Within PBEsol ΔSCF on r²SCAN geometries, Ta on Hf's site next to interstitial N in monoclinic HfO2 (space group P21/c) (charge 0, on the O site with 3 Hf at 2.04 to 2.14 Å, atom: Ta with 7 O at 1.99 to 2.30 Å and 1 N at 2.04 Å, part of the defect) (remark: such values missed their lab check, which had only other elements; the frozen core may make Ta's shifts 10 to 20% too large) is found to have a Ta 4f XPS chemical shift vs. Ta on the Hf site (q = +1) of -0.71 eV.

Within HSE06 ΔSCF on r²SCAN geometries, the Ta_Mo-F_S complex in 2H-MoS2 (space group P6_3/mmc, No. 194) (2H polytype, at the measured lattice, charge 0, atom: Ta with 1 F at 2.19 Å and 5 S at 2.41 to 2.43 Å, part of the defect) (remark: such values missed their lab check, which had only other elements; the frozen core may make Ta's shifts 10 to 20% too large) is found to have a Ta 4f XPS chemical shift vs. Ta on the Mo site (q = -1) of 0.87 eV.

Within HSE06 ΔSCF on r²SCAN geometries, the Ta_Hf-Al_Zr complex in ordered Hf0.5Zr0.5O2 (space group Pc, No. 7) (polar orthorhombic phase, Hf and Zr in alternate (001) planes, charge 0, atom: Ta with 7 O at 1.93 to 2.25 Å, part of the defect) (remark: such values missed their lab check, which had only other elements; the frozen core may make Ta's shifts 10 to 20% too large) is found to have a Ta 4f XPS chemical shift vs. Ta on the Hf site (q = +1) of -0.36 eV.